DFT results

When TiN (Fm-3m) (under hydrostatic tension) is calculated with PBEsol (remark: past the first instability in r2SCAN), the σ_hyd (tensile, mean linear strain 6%) is 36.1 GPa, the σ_hyd (tensile, mean linear strain 8%) is 42.3 GPa, the σ_hyd (tensile, mean linear strain 10%) is 46.4 GPa, the σ_hyd (tensile, mean linear strain 12%) is 49.0 GPa, the σ_hyd (tensile, mean linear strain 14%) is 50.5 GPa and the σ_hyd (tensile, mean linear strain 16%) is 51.0 GPa.
When SiO2 (P3_121) (α-quartz-type, under isotropic tensile stress) is calculated with PBEsol, the σ_hyd (tensile, mean linear strain 20%) is 23.9 GPa.